First-principles data

[OFR2] InB3PSb3 (Pmm2, no. 25): atomic volume = 20.4 Å³/atom
[r2SCAN+D4] In3AlPAs3 (R3m), -3% uniaxial strain along [1-100]: atomic volume = 25.7 Å³/atom
[SevenNet-0 (machine-learned potential)] Cs2RbRhF6 (R-3, no. 148): atomic volume = 20.8 Å³/atom
[PET-OMAD-S (machine-learned potential)] Sc3ZrO (Pm-3m): atomic volume = 17.9 Å³/atom
[DFT (PBEsol)] InGa2P2As (I-4m2, no. 119), at p = 3 GPa: atomic volume = 21.8 Å³/atom
[r2SCAN+rVV10] LaMgNi2Ga2 (P-3m1), at 9 GPa: atomic volume = 16.4 Å³/atom
[DFT (r2SCAN)] NiAgCu3 (Imm2, no. 44), -3% biaxial strain parallel to (001): atomic volume = 12.3 Å³/atom
[SevenNet-l3i5 (machine-learned potential)] TiNb3B4 (Cm, no. 8): atomic volume = 11.3 Å³/atom
[PET-OMAD-S (machine-learned potential)] Cs3RbTe2 (P-4m2, no. 115): atomic volume = 54.9 Å³/atom
[SCAN] Zr2RuRh (Fm-3m, no. 225): atomic volume = 17.3 Å³/atom
[DFT (PBEsol)] BaCa3Ge8 (R32), -4.5% uniaxial strain along [0001]: atomic volume = 23.7 Å³/atom
[DFT (PBEsol)] Ni5Cu (P4/mmm): atomic volume = 10.5 Å³/atom